First-principles data

Within PBEsol, HfNbMo2N4 (P-3m1) is found to have a mean atomic volume of 10 Å³ per atom.
Ge4Si3 (R3m) was studied in MS-B86bl, where its calculated smallest valence-to-conduction band gap at the same k-point equals 0.975 eV.
Within r2SCAN+SOC, LuPdAl (Pnma) (ε_[001] = -3%, uniaxial) is found to have a calculated band gap Eg of 0.0 eV.
Within HSE06, Na2MnSnSe4 (I-4) (ε_[001] = +2.4%, uniaxial) is found to have a net magnetization of 0.0 μ_B/atom.